Simulation summary

Q: What does r2SCAN with semicore states give for an O atom (bonded to 2 In and 2 Zn at 2.06 to 2.21 Å) in InGaZnO4 (amorphous, quench rate = 270 K/ps) (defect-free, melt-quenched sample 6) (remark: such values missed their lab check; a learned potential made the glass)?
A: The NQCC C_Q for ¹⁷O is 4.62 MHz.

Task: estimate the ωB97X-D3(BJ) result for the transition structure for the gas-phase conversion of HCl and SiH(NH2)3 into H2 and SiCl(NH2)3 (singlet path; second reactant: a molecular model of a hydride on nitride; surface modeled: silicon nitride).
Answer: r(Si–Cl) for the bond being formed 2.71 angstrom and Mayer bond order of the developing silicon–chlorine bond 0.41

Task: estimate the r2SCAN+rVV10 result for the band of the antisymmetric deformation of SiH3 bonded to Ge (4 modes per cell) at the reacting site after the step Si2H6(g) → SiH3* + SiH3* (at neighbouring atoms of two dimers in one row (bare Ge and bare Ge)) on Si(001)-(2×1) surface terminated with hydrogen except at the reaction site (computational cell 2.4 nm² in area) (remark: not checked against measurements; this method's intensities are noisy on Si and Ge, and weak ones by twofold or more; the product may have lower forms).
Answer: infrared band strength per cell for out-of-plane polarisation 6.9 km/mol

Task: estimate the optB88-vdW//r2SCAN+rVV10 result for the reaction [C2H3O2]* + Ru(cymene)(chd) → [C2H3O2]Ru(cymene)* + chd (Ru(cymene)(chd) = (1,3-cyclohexadiene)(p-cymene)ruthenium) at a full inhibitor layer of acetic acid (bound by AcOH → C2H3O2* + ½ H2; 7.6 per nm²), less one molecule per cell, on bare Ru(0001) (1.57 nm² cell) (remark: not checked against measurements).
Answer: overall reaction energy, separated reactants to separated products 2.31 eV

Task: estimate the transition-state theory on optB88-vdW//r2SCAN+rVV10 result for the reaction N-H* + MoO2Cl2 → N-MoO2Cl* + HCl at a full inhibitor layer of benzoic acid (bound by PhCOOH + NH2* → C7H5O2* + NH3; 4.3 per nm²), less one molecule per cell, on amorphous Si3N4 with 4.3 NH2 and 4.3 NH per nm² (1.16 nm² cell, gas at 10 Pa) (remark: not checked against measurements; an unconfirmed saddle; its edge-sharing tetrahedra may be unusually reactive; one patch of a glass that a learned potential made; the slab has a lower form; with estimated vibrations).
Answer: log10 of the net rate per site in s⁻¹ at 250 °C, for this reaction in the absence of competing ones -4.7, log10 of the net rate per site in s⁻¹ at 400 °C, for this reaction in the absence of competing ones -3.8 and log10 of the net rate per site in s⁻¹ at 550 °C, for this reaction in the absence of competing ones -3.2

Task: estimate the harmonic transition-state theory on optB88-vdW//rev-vdW-DF2 result for the loss of one Cl atom from adsorbed MoO2Cl2 to the Mo(110) surface, leaving MoO2Cl* and Cl*, at a C2H5 precoverage of 3.6 per nm² (slab area 1.12 × 10⁻¹⁴ cm² per cell) (remark: the same calculation in rev-vdW-DF2 missed its lab check on clean surfaces' barriers; no saddle, and the path may rise further; may be too fast, as any rise to the separated fragments isn't counted).
Answer: base-10 logarithm of the reaction probability per incident gas molecule at 300 °C, if not blocked by the layer 0.0

Q: What does r2SCAN with semicore states give for an O atom (bonded to 3 In at 2.05 to 2.10 Å) in amorphous In-Ga-Zn oxide (In:Ga:Zn = 2:1:2) (defect-free, quenched sample 3) (remark: such values missed their lab check; a learned potential made the glass)?
A: The NQCC C_Q for ¹⁷O is 6.67 MHz.

Q: What does ωB97X-D3(BJ) give for gaseous Mo(tBu)F5 (name: (tert-butyl)pentafluoromolybdenum)?
A: The Mo–C distance (center to ligand) is 2.182 angstrom, the minimum center–ligand bond length r(Mo–F) is 1.836 angstrom, the longest Mo(center)–F(ligand) distance is 1.859 angstrom, the smallest C–Mo–F valence angle is 78 degrees, the largest C–Mo–F bond angle is 139 degrees and the minimum bond angle θ(F–Mo–F) is 79 degrees.

Q: What does DFT (LDA) give for rutile TiO2 with 1 Al_Ti and 1 H_i per 8-f.u. cell (most stable configuration considered, (110) epilayer with 0% biaxial strain, P1 symmetry, undistorted rutile axes ordered so that a ≤ b) (remark: the same calculation in PBEsol on the r2SCAN+rVV10 structure missed its lab check)?
A: The aa component of the electronic dielectric tensor is 6.52, the ion-clamped dielectric constant along b is 6.62 and the optical-frequency dielectric constant for E ∥ c is 7.57.

Q: What does ωB97M-V/SMD//B3LYP-D4 give for the second intermediate in the aqueous cleavage of the Zr-N bond of Zr(OH)3-NHZr(OH)3 (a cluster model of the oxidised surface of a nitride of Zr) by H2O2 (keeping its O-O bond) (3 further explicit waters, etchant at 1 mol/L, a path on which the metal first binds the new group; at this point: with the bond whole and a new group other than water on the metal)?
A: The Zr-N Wiberg bond order (bond to the leaving group) is 0.39, the central Zr atomic charge (IAO) is 1.68 e and the net atomic charge of the leaving N from IAO population analysis is -0.97 e.

Task: estimate the HSE06 on r2SCAN geometries result for an In atom (with a share of the trapped electrons; neighbours O at 2.11, 2.19 and 2.33 Å; nearest metal Ga at 2.99 Å; 2.05 Å from the defect) at an O vacancy holding one H (charge -1; as H on metal; the missing O was bonded to 2 In and 1 Ga; nearest metals Ga at 1.8 Å, In at 1.8 Å, In at 2.0 Å, Ga at 3.2 Å and Ga at 3.2 Å) in amorphous multicomponent oxide with In, Ga and Zn cations in a mole ratio of 1:3:2 (remark: such values missed their lab check, which had only other elements; a learned potential made the glass; it may ionize in a larger cell; metals trap two of the electrons, and in HSE06 such forms are almost never as stable as charge +1).
Answer: QCC C_Q for In-115 -363 MHz and η (EFG) 0.44

Q: What does DD-PBE0 on HSE06 geometries give for the vacancy-magnesium pair (v_C–Mg_Si) in 4H-silicon carbide (space group P6_3mc, no. 186) (4H polytype, charge -1, spin 1/2, on the hexagonal site of C and the quasi-cubic site of Si, about Cs symmetry, nucleus: Si with 4 C at 1.88 to 1.89 Å, 3.01 Å from the atom with the most spin)?
A: The site spin magnetisation (Voronoi-cell integration) is 0.022 electrons.

Q: What does scalar-relativistic LDA give for a single gas-phase pair of neutral He and Sr atoms (lowest-energy spin-unrestricted solution found) (remark: unlike r2SCAN's)?
A: The N_α − N_β at R = 0.1 Å is 2, the N_α − N_β at R = 0.45 Å is 0.00 and the N_α − N_β at R = 0.5 Å is 0.00.

Task: estimate the r2SCAN-D4//ωB97X-D3(BJ) result for the reaction SiHCl2Br(g) → SiHClBr(g) + Cl(g) (remark: not checked against measurements).
Answer: 0 K bond dissociation energy 4.55 eV

Q: What does DFT (r2SCAN) give for a Zn atom (bonded to 4 O at 1.91 to 1.98 Å) in amorphous multicomponent oxide with In, Ga and Zn cations in a mole ratio of 1:3:6 (defect-free, melt-quenched sample 1) (remark: such values missed their lab check; a learned potential made the glass)?
A: The electric quadrupole interaction constant C_Q(⁶⁷Zn) is -14.7 MHz and the η (EFG) is 0.84.

Task: estimate the RPBE-D3//r2SCAN+rVV10 result for Si(NCO)4-adsorbed α-cristobalite SiO2 (101) surface, 4.9 single silanol groups/nm² (molecular adsorbate, areal density 0.61 nm⁻²) (remark: the same calculation in r2SCAN+rVV10 missed its lab check).
Answer: adsorption energy E_ads (negative = exothermic) -0.62 eV